Calculated properties

1. M-type TaLuO₄ (C2/c), gap: G0W0: G0W0 from r2SCAN calculated G0W0 direct quasiparticle gap 6.49 eV